Relaxed structures from a DFT study of these cases:
- a regular As-As bond with added H and OH near the interface of Al2O3 on As-terminated In0.5Ga0.5As(001)
- a regular As-As bond near the interface of Al2O3 on As-terminated In0.5Ga0.5As(001)

They can include metastable forms and reference structures, such as a clean host or a free molecule. Learned potentials proposed many of the starting structures, and made any amorphous part.

A periodic cell (Al58As56Ga24H6In24O82, charge -2), relaxed in r2SCAN:
250
Lattice="11.849 0 0 0 11.7451 0 -0.5169 -0.4714 31.2563" pbc="T T T"
As 0.921 0.734 0.233
As 7.959 2.134 0.221
As 4.144 4.729 0.193
As 8.118 7.739 0.284
As 10.644 4.837 0.409
H 5.245 5.758 0.394
As 0.668 6.503 0.494
As 3.47 9.353 0.626
As 9.605 9.705 0.649
In 11.807 2.761 1.565
In 5.792 8.724 1.559
Ga 2.651 11.468 1.599
Ga 8.527 0.029 1.718
In 5.728 2.952 1.654
Ga 2.626 5.721 1.89
Ga 9.007 5.935 1.875
In 11.697 8.608 1.886
As 4.118 1.311 2.988
As 10.084 1.39 3.099
As 7.383 4.416 3.107
As 4.189 7.188 3.174
As 7.264 10.189 3.191
As 1.431 4.118 3.288
As 1.399 10.132 3.297
As 10.146 7.285 3.517
Ga 8.689 2.83 4.566
In 5.663 11.673 4.625
Ga 2.861 2.721 4.661
In 5.719 5.717 4.689
Ga 2.814 8.637 4.663
In 11.588 11.619 4.658
In 11.733 5.641 4.775
Ga 8.658 8.756 4.756
As 1.434 1.289 6.101
As 7.327 1.364 6.065
As 10.03 4.22 6.136
As 7.298 7.226 6.141
As 4.139 10.145 6.111
As 4.179 4.195 6.151
As 1.466 7.187 6.154
As 10.046 10.177 6.191
Ga 8.671 -0.093 7.588
In 5.773 2.767 7.647
In 11.684 2.768 7.578
Ga 2.808 5.701 7.588
Ga 8.684 5.742 7.585
In 5.725 8.696 7.624
In 11.676 8.653 7.615
Ga 2.772 11.571 7.595
As 10.07 1.32 9.035
As 1.416 4.265 9.028
As 4.153 7.169 9.044
As 4.153 1.271 9.063
As 7.339 4.293 9.079
As 10.048 7.188 9.059
As 1.43 10.121 9.076
As 7.332 10.174 9.055
In 11.663 -0.144 10.527
Ga 2.785 2.783 10.473
Ga 8.731 2.803 10.495
In 11.642 5.696 10.529
Ga 2.801 8.617 10.526
Ga 8.681 8.687 10.527
In 5.718 5.739 10.581
In 5.752 11.584 10.599
As 1.381 1.399 11.941
As 7.394 1.363 11.975
As 4.149 4.178 11.983
As 10.082 4.193 12.003
As 1.426 7.135 11.953
As 7.297 7.245 12.008
As 4.191 10.037 12.002
As 10.081 10.13 11.975
Ga 2.791 -0.13 13.267
Ga 2.738 5.608 13.434
Ga 8.659 5.694 13.365
In -0.156 8.623 13.41
Ga 8.771 -0.081 13.455
In 5.813 2.785 13.511
In -0.173 2.784 13.588
In 5.765 8.656 13.684
As 1.332 10.315 14.705
As 4.111 1.275 14.767
As 10.044 7.107 14.773
As 3.985 7.09 14.88
As 7.412 10.321 14.923
As 7.315 4.377 14.983
As 10.107 1.329 15.1
As 1.371 4.269 15.093
Ga 2.773 8.943 16.105
Ga 8.904 8.788 16.167
In 5.495 -0.189 16.441
Ga 2.757 2.59 16.38
Ga 8.672 2.893 16.43
In 5.541 5.727 16.518
In 11.507 5.769 16.498
In -0.101 -0.198 16.605
As 4.748 9.31 17.332
As 0.752 7.994 17.406
As 7.226 7.517 17.501
H 8.358 0.309 17.73
As 2.096 0.663 17.747
As 4.536 3.559 17.732
As 7.271 1.37 17.759
H 8.35 6.467 17.836
As 10.651 9.461 17.853
As 10.013 4.413 18.243
H 1.148 7.759 18.852
H 3.769 9.169 19.331
Al 3.009 3.938 19.462
O 1.392 4.625 19.775
O 9.518 11.433 19.776
Al -0.166 3.679 19.866
Al 8.582 5.713 19.889
O 6.813 5.847 19.857
Al 6.864 7.842 19.926
O -0.035 1.893 19.986
Al 1.575 1.029 20.083
O 6.807 9.62 20.09
Al 7.41 1.707 20.203
O 4.452 0.384 20.265
O 3.916 9.452 20.253
O 8.719 7.47 20.438
Al 10.344 0.99 20.488
O 9.096 2.293 20.526
Al 8.17 10.666 20.537
O 3.801 5.123 20.618
Al 5.292 10.648 20.58
O 2.735 2.495 20.707
Al 4.496 1.945 20.827
O 6.075 2.798 20.751
Al 5.444 5.745 20.944
O 7.045 0.183 20.99
Al 2.09 5.796 21.078
O 5.484 7.49 21.162
O 1.112 -0.135 21.283
O 2.562 7.441 21.449
O 8.749 4.941 21.545
O 11.137 3.807 21.594
O 0.314 6.357 21.622
Al 9.771 8.247 21.681
Al 4.059 8.479 21.808
O 11.481 8.883 21.856
O 9.018 9.855 21.904
Al 9.323 3.306 21.995
O 4.873 10.107 22.244
O 10.463 0.695 22.28
O 6.251 5.113 22.45
Al 1.038 7.83 22.381
Al 0.62 10.385 22.359
Al 6.177 3.316 22.511
O 1.928 4.716 22.531
O 4.407 2.638 22.556
Al 0.137 4.958 22.638
O 7.797 2.558 22.689
Al 2.683 3.156 22.733
Al 7.943 5.851 22.868
O 9.203 7.165 23.018
O 1.911 9.402 23.006
Al 9.708 10.851 23.188
Al 11.4 1.804 23.325
O 1.239 2.341 23.32
O 10.106 2.971 23.67
O 4.053 7.778 23.666
Al 4.869 11.031 23.693
O 11.375 10.704 23.825
O 5.928 0.805 23.863
Al 7.532 1.468 24.043
O 8.511 0.002 24.096
O 1.179 7.332 24.098
O 3.567 0.547 24.186
O 8.348 4.837 24.34
O 11.419 5.168 24.332
O 6.093 3.244 24.364
O 7.025 6.903 24.365
Al 4.643 1.996 24.475
Al 2.592 8.594 24.52
O 6.169 10.049 24.506
O 3.174 3.291 24.636
O 9.025 9.373 24.592
Al 8.741 7.657 24.677
Al 5.288 7.218 24.761
Al 9.949 4.266 24.888
O 3.765 9.989 24.919
O -0.078 1.383 25.029
Al 6.655 4.813 25.044
Al 7.757 10.437 25.073
Al 1.507 2.362 25.224
O 5.006 5.517 25.27
Al 0.766 6.131 25.317
Al -0.168 -0.31 25.399
Al 3.018 -0.285 25.703
O 7.931 1.717 25.816
Al 3.545 4.618 25.801
O 1.335 10.752 25.944
O 2.404 5.887 25.955
O 9.522 6.946 26.026
Al 5.316 9.862 26.067
O 2.44 1.298 26.332
O 4.933 2.041 26.303
O 0.943 3.636 26.265
O 5.299 8.097 26.327
O 2.211 8.434 26.299
O 10.301 0.024 26.514
O 9.871 3.472 26.458
Al 9.559 1.679 26.599
Al 6.571 2.452 26.693
O 6.833 4.218 26.702
O 7.13 10.254 26.706
O 0.266 6.723 26.928
O 4.426 11.156 26.927
Al 10.559 7.56 27.273
O 11.134 9.254 27.29
Al 1.129 9.549 27.325
O 3.458 3.871 27.466
Al 2.135 6.991 27.46
Al 3.504 2.053 27.552
Al 1.111 3.657 27.989
Al 5.204 7.631 28.049
Al 10.626 10.829 28.025
O 3.829 6.544 28.246
Al 9.697 3.73 28.294
Al 6.764 4.896 28.317
O 9.398 1.95 28.376
O 6.911 2.084 28.37
O 6.602 6.627 28.45
Al 7.699 10.038 28.358
O 0.471 11.128 28.397
O 8.438 8.492 28.46
O 1.852 2.141 28.662
O 11.355 4.114 28.7
O 1.677 5.313 28.712
O 1.786 8.465 28.653
Al 4.765 11.272 28.682
O 8.464 4.928 28.772
O 4.721 9.174 28.792
O 9.061 11.145 28.779
O 4.462 1.378 28.931
O 10.343 6.767 28.872
Al 3.612 4.912 28.967
Al 8.448 6.868 29.132
O 6.552 11.221 29.078
Al 8.009 0.865 29.181
O 5.427 4.142 29.183
O 2.993 11.065 29.223
Al -0.075 5.746 29.339
Al 1.553 0.467 29.361
Al 3.071 9.294 29.576
Al 5.701 2.407 29.66
H 9.529 9.405 30.478

A periodic cell (Al58As56Ga24H6In24O82), relaxed in r2SCAN:
250
Lattice="11.849 0 0 0 11.7451 0 -0.5169 -0.4714 31.2563" pbc="T T T"
As 0.91 0.723 0.226
As 4.146 4.73 0.215
As 7.969 2.096 0.256
As 8.114 7.734 0.274
As 10.65 4.848 0.417
H 5.254 5.753 0.408
As 0.675 6.511 0.507
As 3.464 9.343 0.621
As 9.598 9.698 0.647
In 5.792 8.724 1.54
In 11.809 2.76 1.552
Ga 2.646 11.462 1.586
Ga 8.524 0.016 1.735
In 5.726 2.947 1.67
Ga 2.628 5.731 1.905
Ga 9.005 5.942 1.873
In 11.693 8.618 1.884
As 4.105 1.308 2.987
As 10.087 1.395 3.098
As 7.387 4.419 3.106
As 4.194 7.207 3.178
As 7.251 10.181 3.194
As 1.423 4.12 3.286
As 1.399 10.141 3.295
As 10.142 7.294 3.515
Ga 8.693 2.838 4.558
In 11.59 11.633 4.648
In 5.654 11.674 4.615
Ga 2.856 2.728 4.651
In 5.721 5.725 4.675
Ga 2.816 8.658 4.658
Ga 8.653 8.764 4.746
In 11.727 5.649 4.762
As 1.426 1.307 6.102
As 7.32 1.37 6.051
As 4.173 4.209 6.137
As 10.027 4.235 6.138
As 1.468 7.198 6.137
As 7.297 7.233 6.136
As 4.124 10.176 6.129
As 10.039 10.193 6.176
Ga 8.661 -0.08 7.562
In 5.768 2.778 7.614
In 11.684 2.789 7.569
Ga 2.805 5.715 7.562
Ga 8.683 5.761 7.573
In 5.714 8.7 7.596
In 11.686 8.68 7.568
Ga 2.759 11.617 7.607
As 10.063 1.332 9.015
As 1.416 4.299 9.026
As 4.145 7.175 9.034
As 10.075 7.217 9.029
As 7.309 10.19 9.03
As 4.123 1.357 9.085
As 7.328 4.298 9.058
As 1.415 10.143 9.071
Ga 8.723 2.814 10.45
Ga 8.704 8.723 10.449
In 5.703 -0.144 10.537
In 11.659 -0.107 10.507
Ga 2.773 2.884 10.525
In 11.647 5.726 10.511
Ga 2.787 8.628 10.485
In 5.698 5.723 10.551
As 1.374 1.446 11.939
As 7.334 1.392 11.906
As 7.374 7.199 11.895
As 10.058 10.164 11.944
As 10.088 4.201 11.96
As 1.418 7.179 11.973
As 4.136 10.061 11.962
As 4.113 4.315 12.118
Ga 2.714 -0.134 13.252
Ga 8.674 5.663 13.329
Ga 8.732 -0.011 13.352
In -0.222 8.62 13.377
In 5.853 8.659 13.41
In 5.772 2.773 13.484
In -0.145 2.875 13.568
Ga 2.678 5.792 13.6
As 1.082 10.453 14.643
As 4.155 1.143 14.738
As 10.056 7.054 14.754
As 7.453 10.237 14.765
As 7.304 4.342 14.931
As 9.978 1.475 14.984
As 4.238 7.317 14.99
As 1.404 4.283 15.19
Ga 8.82 8.691 16.07
Ga 2.836 2.443 16.318
In 5.559 11.245 16.265
Ga 8.549 2.87 16.433
In 11.328 -0.15 16.479
In 5.57 5.61 16.46
In 11.519 5.832 16.563
Ga 2.22 9.934 16.693
As 4.313 8.865 16.985
As 7.217 7.428 17.467
As 1.785 0.514 17.648
As 0.512 8.219 17.56
H 8.355 0.232 17.678
As 7.205 1.226 17.736
As 4.541 3.481 17.693
H 8.329 6.407 17.708
As 10.321 9.548 17.821
As 10.005 4.423 18.263
H 0.766 7.986 19.039
Al 3.033 3.932 19.426
H 3.358 9.759 19.734
O 9.523 -0.236 19.786
O 1.417 4.628 19.751
O 6.857 5.808 19.842
O -0.007 1.908 19.939
Al -0.144 3.699 19.884
Al 6.928 7.795 19.909
Al 1.568 0.989 20.032
Al 8.619 5.659 19.967
O 4.168 9.339 20.038
O 6.89 9.573 20.035
O 4.457 0.286 20.214
Al 7.413 1.643 20.2
O 2.757 2.39 20.413
O 8.764 7.431 20.427
Al 10.366 1.041 20.506
O 9.077 2.31 20.524
Al 8.239 10.626 20.507
O 3.827 5.116 20.571
Al 5.44 10.647 20.599
O 6.046 2.699 20.73
Al 4.449 1.861 20.786
Al 5.473 5.72 20.924
O 7.033 0.093 20.962
Al 2.126 5.797 21.049
O 5.547 7.466 21.141
O 1.147 -0.193 21.219
O 2.599 7.466 21.385
O 11.156 3.792 21.611
O 8.752 4.931 21.612
O 0.355 6.35 21.592
Al 9.818 8.211 21.675
Al 4.128 8.445 21.764
O -0.332 8.868 21.824
O 9.073 9.831 21.875
Al 9.307 3.288 22.026
O 4.873 10.08 22.209
O 10.51 0.741 22.28
O 6.237 5.068 22.427
Al 1.077 7.829 22.356
Al 0.63 10.377 22.351
O 4.324 2.622 22.489
Al 6.137 3.269 22.475
O 1.959 4.73 22.519
Al 0.153 4.971 22.638
O 7.775 2.533 22.676
Al 2.714 3.237 22.945
Al 7.914 5.871 22.915
O 9.28 7.134 23.01
O 1.929 9.395 22.99
Al 9.707 10.8 23.213
Al 11.398 1.845 23.356
O 1.251 2.379 23.383
O 4.089 7.753 23.627
O 10.082 2.992 23.695
Al 4.859 10.991 23.684
O 5.911 0.774 23.81
O 11.391 10.7 23.803
Al 7.508 1.455 24.04
O 8.507 0.004 24.061
O 1.221 7.3 24.06
O 3.56 0.516 24.192
O 7.068 7.027 24.225
O 6.056 3.176 24.327
O 11.433 5.161 24.333
O 8.298 4.842 24.391
Al 4.651 1.93 24.513
Al 2.623 8.564 24.5
O 9.06 9.407 24.547
O 6.182 10.043 24.493
Al 8.78 7.686 24.637
O 3.231 3.292 24.699
Al 5.351 7.216 24.717
Al 9.936 4.295 24.915
O 3.782 9.959 24.902
O -0.094 1.366 25.046
Al 6.641 4.664 25.089
Al 7.767 10.444 25.063
Al 1.478 2.323 25.294
O 5.075 5.511 25.265
Al 0.787 6.132 25.305
Al -0.17 -0.338 25.396
Al 3.025 -0.323 25.712
O 7.915 1.672 25.823
Al 3.603 4.631 25.853
O 2.422 5.861 25.946
O 1.339 10.728 25.93
O 9.54 6.948 25.986
Al 5.338 9.834 26.062
O 2.454 1.266 26.348
O 4.951 1.966 26.322
O 0.94 3.61 26.305
O 5.332 8.068 26.303
O 2.222 8.407 26.277
O 10.291 -0.011 26.502
O 9.858 3.456 26.465
Al 9.559 1.653 26.599
O 6.803 4.114 26.743
O 7.152 10.234 26.693
Al 6.576 2.347 26.774
O 0.277 6.71 26.908
O 4.435 11.113 26.925
Al 10.563 7.537 27.264
O 11.141 9.232 27.275
Al 1.135 9.521 27.311
O 3.506 3.847 27.482
Al 2.14 6.968 27.456
Al 3.509 2.026 27.58
Al 1.102 3.631 28.028
Al 5.215 7.595 28.029
Al 10.635 10.802 28.02
O 3.837 6.507 28.227
Al 9.699 3.695 28.308
Al 6.761 4.846 28.345
O 9.405 1.913 28.376
O 6.925 2.027 28.439
O 6.604 6.581 28.436
O 8.449 8.45 28.428
Al 7.714 10 28.35
O 0.481 11.107 28.382
O 1.793 8.435 28.636
O 1.871 2.119 28.674
O 11.352 4.082 28.729
O 1.679 5.285 28.72
Al 4.774 11.228 28.685
O 8.465 4.892 28.775
O 4.724 9.134 28.778
O 9.075 11.103 28.788
O 4.474 1.338 28.945
O 10.347 6.732 28.856
Al 3.618 4.889 28.99
Al 8.451 6.833 29.121
O 6.563 11.169 29.081
Al 8.03 0.811 29.223
O 5.436 4.099 29.227
O 2.998 11.031 29.213
Al 1.56 0.435 29.362
Al -0.08 5.719 29.363
Al 3.076 9.26 29.566
Al 5.698 2.363 29.712
H 9.519 9.408 30.478

A periodic cell (Al58As56Ga24H6In24O82), relaxed in r2SCAN:
250
Lattice="11.849 0 0 0 11.7451 0 -0.5169 -0.4714 31.2563" pbc="T T T"
As 0.932 0.737 0.223
As 7.954 2.097 0.236
As 4.141 4.701 0.194
As 8.114 7.728 0.259
As 10.639 4.816 0.394
H 5.247 5.723 0.407
As 0.662 6.484 0.497
As 3.475 9.353 0.633
As 9.597 9.69 0.642
In 11.796 2.745 1.566
In 5.792 8.709 1.559
Ga 2.646 11.46 1.605
Ga 8.521 -0.001 1.736
In 5.718 2.926 1.678
Ga 2.618 5.695 1.895
Ga 8.998 5.92 1.855
In 11.683 8.59 1.887
As 4.102 1.29 3.01
As 10.078 1.37 3.108
As 7.379 4.4 3.112
As 4.177 7.171 3.174
As 7.253 10.163 3.206
As 1.415 4.098 3.295
As 1.387 10.116 3.298
As 10.127 7.264 3.514
Ga 8.678 2.808 4.572
In 5.648 11.644 4.636
Ga 2.84 2.701 4.674
In 5.701 5.696 4.688
Ga 2.796 8.614 4.665
In 11.574 11.594 4.665
In 11.711 5.619 4.774
Ga 8.641 8.729 4.765
As 1.411 1.267 6.12
As 7.315 1.337 6.076
As 4.114 10.125 6.128
As 4.16 4.177 6.163
As 10.014 4.198 6.151
As 1.446 7.159 6.162
As 7.272 7.203 6.158
As 10.028 10.154 6.203
In 5.754 2.741 7.644
In 11.66 2.742 7.593
Ga 2.78 5.669 7.597
Ga 8.659 5.716 7.586
In 11.651 8.621 7.612
In 5.696 8.674 7.636
Ga 2.745 11.549 7.61
Ga 8.654 11.628 7.6
As 4.13 1.259 9.081
As 10.045 1.298 9.068
As 1.393 4.232 9.061
As 7.321 4.259 9.09
As 4.114 7.145 9.062
As 10.024 7.158 9.07
As 1.394 10.09 9.09
As 7.31 10.149 9.077
Ga 2.764 2.752 10.503
Ga 8.708 2.787 10.519
In 11.599 5.657 10.537
Ga 2.741 8.576 10.534
Ga 8.659 8.653 10.529
In 11.632 11.564 10.54
In 5.693 5.707 10.562
In 5.736 11.581 10.6
As 1.371 1.337 11.969
As 7.348 1.372 12.015
As 4.119 4.189 12.012
As 1.334 7.125 11.995
As 7.291 7.178 12.015
As 4.162 10.006 11.977
As 10.036 10.099 12.002
As 10.056 4.169 12.056
Ga 2.774 11.541 13.279
Ga 8.733 -0.094 13.445
Ga 2.654 5.592 13.423
Ga 8.641 5.665 13.432
In 5.79 2.833 13.548
In 11.583 8.585 13.484
In -0.181 2.732 13.59
In 5.73 8.606 13.585
As 1.337 10.223 14.747
As 4.096 1.25 14.753
As 3.989 7.018 14.879
As 9.942 7.084 14.92
As 7.405 10.216 14.896
As 10.118 1.229 15.09
As 1.386 4.205 15.101
As 7.334 4.352 15.105
Ga 2.603 8.656 16.093
In 5.7 -0.07 16.292
Ga 2.756 2.506 16.407
Ga 8.753 8.72 16.412
Ga 8.766 2.796 16.464
In 11.459 5.597 16.503
In 5.507 5.687 16.602
In -0.101 11.465 16.623
H 8.775 6.125 17.437
As 4.56 9.55 17.386
As 0.651 7.849 17.481
As 6.484 7.984 17.555
H 8.408 0.225 17.783
As 2.107 0.56 17.77
As 7.345 1.305 17.83
As 4.549 3.477 17.757
As 10.64 9.443 17.955
As 10.078 4.146 18.207
O 8.766 6.731 18.183
H 4.185 9.758 18.841
H 1.144 7.679 18.904
Al 3.017 3.97 19.442
O 1.414 4.669 19.749
O 9.628 -0.265 19.756
Al 8.589 5.859 19.751
O 6.794 5.971 19.841
Al -0.103 3.67 19.858
Al 6.858 7.907 19.971
Al 1.62 1.013 20.095
O 0.054 1.898 20.061
O 6.876 9.71 20.181
O 4.599 0.376 20.293
Al 7.501 1.77 20.271
Al 10.428 1.021 20.528
O 9.183 2.316 20.535
Al 8.347 10.671 20.54
O 2.764 2.494 20.626
O 3.809 5.195 20.559
O 8.626 7.58 20.571
Al 4.519 1.999 20.73
O 6.114 2.822 20.696
Al 5.707 10.93 20.811
Al 5.439 5.819 20.91
Al 2.119 5.867 21.035
O 7.207 0.208 21.08
O 5.393 7.594 21.126
O 1.241 -0.166 21.305
O 2.618 7.547 21.415
O 8.746 5.025 21.468
O 11.164 3.89 21.56
O 0.386 6.415 21.594
Al 9.825 8.274 21.718
O -0.31 8.917 21.887
O 9.119 9.9 21.925
Al 9.351 3.411 21.953
Al 4.088 8.383 22.059
O 4.725 10.098 22.076
O 10.547 0.698 22.301
Al 6.185 3.378 22.444
O 6.243 5.175 22.407
Al 1.071 7.86 22.416
Al 0.673 10.409 22.408
O 4.422 2.686 22.48
O 1.983 4.779 22.491
O 7.806 2.598 22.605
Al 0.182 5.012 22.614
Al 2.723 3.222 22.745
Al 7.971 5.944 22.829
O 9.361 7.158 23.041
O 1.963 9.394 23.054
Al 11.419 1.864 23.33
O 1.256 2.427 23.307
Al 9.763 10.868 23.251
O 10.104 3.022 23.627
Al 4.794 11.014 23.641
O 5.905 0.779 23.736
O 4.098 7.747 23.745
O 11.438 10.729 23.865
O 8.492 0.045 24.029
Al 7.498 1.512 23.984
O 3.55 0.55 24.143
O 1.237 7.297 24.111
O 7.106 7.085 24.21
O 6.131 3.187 24.292
O 8.336 4.883 24.316
O -0.395 5.174 24.306
Al 4.656 1.981 24.429
O 6.144 10.046 24.401
O 3.237 3.332 24.606
Al 8.819 7.717 24.646
Al 2.587 8.573 24.594
O 9.063 9.446 24.556
Al 5.416 7.218 24.782
Al 9.96 4.308 24.864
O 3.77 9.994 24.883
O -0.04 1.439 25.025
Al 7.734 10.471 24.985
Al 6.706 4.68 25.059
Al 1.532 2.425 25.206
O 5.133 5.511 25.254
Al 0.837 6.051 25.336
Al -0.114 -0.253 25.424
Al 3.029 -0.264 25.696
O 7.915 1.702 25.785
Al 3.63 4.645 25.803
O 2.508 5.931 25.948
O 9.558 6.97 25.998
Al 5.333 9.876 26.023
O 1.372 10.774 25.965
O 0.999 3.744 26.221
O 2.462 1.344 26.287
O 4.955 2.015 26.254
O 5.347 8.114 26.32
O 2.239 8.46 26.344
O 9.876 3.478 26.421
O 10.324 0.051 26.492
Al 9.543 1.687 26.583
O 7.122 10.285 26.622
Al 6.577 2.374 26.74
O 6.85 4.137 26.715
O 0.312 6.707 26.911
O 4.432 11.157 26.892
Al 10.611 7.555 27.247
O 11.157 9.259 27.278
O 3.52 3.883 27.448
Al 1.147 9.576 27.362
Al 3.517 2.066 27.536
Al 2.16 6.998 27.487
Al 1.125 3.69 27.969
Al 10.629 10.834 28.002
Al 5.228 7.641 28.053
Al 9.71 3.734 28.276
Al 6.779 4.872 28.319
O 3.855 6.552 28.259
Al 7.695 10.047 28.288
O 9.393 1.96 28.353
O 6.912 2.057 28.408
O 6.612 6.605 28.415
O 8.406 8.496 28.408
O 0.47 11.147 28.385
O 1.858 2.158 28.615
O 11.369 4.13 28.665
O 8.484 4.934 28.744
O 1.703 5.32 28.702
O 1.783 8.462 28.678
O 9.058 11.143 28.735
Al 4.762 11.257 28.658
O 10.358 6.782 28.846
O 4.72 9.185 28.777
O 4.465 1.373 28.904
Al 3.642 4.914 28.976
O 6.552 11.209 29.03
Al 8.454 6.878 29.095
Al 8.015 0.845 29.199
O 5.446 4.13 29.196
O 2.986 11.063 29.189
Al -0.07 5.753 29.344
Al 1.558 0.484 29.352
Al 3.077 9.296 29.588
Al 5.689 2.39 29.692
H 9.514 9.416 30.471
